First-principles data

compound  case  theory  remark  result
regular Al-O bond in the near-interface region of Al2O3 on the In-terminated (001) surface of InAs  2.4 Å into the amorphous Al2O3 from interface 1, the upper cation-terminated (001) face of InAs against Al2O3, total charge 0, reaction: among the atoms of Al-O + H2, a step that breaks O-Al, O-Al, Al-O, Al-O, Al-O, Al-O and H-H and forms In-H, Al-O, Al-O, O-Al and O-H  HSE06 + transition-state theory with a kT/h prefactor  one path at one site in one model; a more direct path may be much lower; an end point may not be fully relaxed; HSE06 and r2SCAN have different tops; not checked against measurements  decadic logarithm of the forward rate constant in 1/s, corrected for zero-point energy, at 125 °C 7.3; decadic logarithm of the forward rate constant in 1/s, corrected for zero-point energy, at 400 °C 9.8; zero-point-corrected log10 of the reverse reaction rate in s⁻¹ at 125 °C 9.2; zero-point-corrected log10 of the reverse reaction rate in s⁻¹ at 400 °C 10.9
O vacancy near the interface of orthorhombic Hf0.5Zr0.5O2(100) on amorphous SiO2  5.0 Å into the amorphous SiO2 from interface 1, total charge 0, reaction: Si-Si + HF → Si-F + H-Si  HSE06 + transition-state theory with a kT/h prefactor  one path at one site in one model; may include a change elsewhere in the stack; not checked against measurements  decadic logarithm of the forward rate constant in 1/s, corrected for zero-point energy, at 125 °C -3.4; decadic logarithm of the forward rate constant in 1/s, corrected for zero-point energy, at 400 °C 3.5; zero-point-corrected log10 of the reverse reaction rate in s⁻¹ at 125 °C -23.5; zero-point-corrected log10 of the reverse reaction rate in s⁻¹ at 400 °C -8.4
Ga dangling bond back-bonded to three N atoms near the interface of SiO2 on the polar faces of Al0.25Ga0.75N  0.6 Å into the Al0.25Ga0.75N from interface 1, the metal face, (0001), of Al0.25Ga0.75N against SiO2, total charge 0, reaction: among the atoms of Ga• + H2O, a step that breaks Ga-O and O-H and forms Al-O, Ga-H, Ga-O and Ga-O  r2SCAN + transition-state theory with a kT/h prefactor  one path at one site in one model; a more direct path may be much lower; may include a change elsewhere in the stack; the reactants have a lower arrangement; not checked against measurements  decadic logarithm of the forward rate constant in 1/s, corrected for zero-point energy, at 125 °C -4.3; decadic logarithm of the forward rate constant in 1/s, corrected for zero-point energy, at 400 °C 2.9
an N dangling bond (backed by three Ga) near the interface of Al2SiO5 on GaN(0001)  1.1 Å into the GaN from interface 2, the N face, (000-1), of GaN against Al2SiO5, total charge 0, reaction: N-H + H′2 → N-H′ + HH′  r2SCAN + transition-state theory with a kT/h prefactor  one path at one site in one model; not checked against measurements  decadic logarithm of the forward rate constant in 1/s, corrected for zero-point energy, at 125 °C -5.1; decadic logarithm of the forward rate constant in 1/s, corrected for zero-point energy, at 400 °C 2.5; zero-point-corrected log10 of the reverse reaction rate in s⁻¹ at 125 °C -5.1; zero-point-corrected log10 of the reverse reaction rate in s⁻¹ at 400 °C 2.5
a regular Si-O bond near the interface of amorphous Y2O3 on amorphous SiO2  0.7 Å into the amorphous SiO2 from interface 1, total charge 0, reaction: among the atoms of Si-O + a free H atom, a step that breaks Y-O, Y-O and Si-O and forms Y-O, Y-O, Y-O and O-H  RPBE + transition-state theory with a kT/h prefactor  one path at one site in one model; a more direct path may be much lower; an end point may not be fully relaxed; may include a change elsewhere in the stack; not checked against measurements  decadic logarithm of the forward rate constant in 1/s, corrected for zero-point energy, at 125 °C 3.2; decadic logarithm of the forward rate constant in 1/s, corrected for zero-point energy, at 400 °C 7.4; zero-point-corrected log10 of the reverse reaction rate in s⁻¹ at 125 °C -1.7; zero-point-corrected log10 of the reverse reaction rate in s⁻¹ at 400 °C 4.5
Ge dangling bond back-bonded to three Si atoms near the SiO2/relaxed Si0.75Ge0.25(001) interface  0.5 Å into the Si0.75Ge0.25 from interface 2, total charge 0, reaction: Ge• + HF → Ge-F + H  r2SCAN+rVV10 + transition-state theory with a kT/h prefactor  one path at one site in one model; not checked against measurements  decadic logarithm of the forward rate constant in 1/s, corrected for zero-point energy, at 125 °C -7.8; decadic logarithm of the forward rate constant in 1/s, corrected for zero-point energy, at 400 °C 0.9; zero-point-corrected log10 of the reverse reaction rate in s⁻¹ at 125 °C 8.5; zero-point-corrected log10 of the reverse reaction rate in s⁻¹ at 400 °C 10.5
an O vacancy near the interface of amorphous SiO2 on β-Ga2O3(-201)  5.1 Å into the amorphous SiO2 from interface 1, total charge 0, reaction: Si-Si + H2 → Si-H + H-Si  HISS + transition-state theory with a kT/h prefactor  one path at one site in one model; the reactants have a lower arrangement; not checked against measurements  decadic logarithm of the forward rate constant in 1/s, corrected for zero-point energy, at 125 °C -11.8; decadic logarithm of the forward rate constant in 1/s, corrected for zero-point energy, at 400 °C -1.5
V_N near the a-Al2O3/a-Si3N4 interface  0.3 Å into the amorphous Si3N4 from interface 1, total charge +1, reaction: among the atoms of the N vacancy + H2, a step that breaks Si-Si, Al-O, Al-O and H-H and forms Si-H, Si-H, Al-O and Al-H  HSE06 + transition-state theory with a kT/h prefactor  one path at one site in one model; a more direct path may be much lower; not checked against measurements  decadic logarithm of the forward rate constant in 1/s, corrected for zero-point energy, at 125 °C 4.0; decadic logarithm of the forward rate constant in 1/s, corrected for zero-point energy, at 400 °C 7.9; zero-point-corrected log10 of the reverse reaction rate in s⁻¹ at 125 °C -1.5; zero-point-corrected log10 of the reverse reaction rate in s⁻¹ at 400 °C 4.6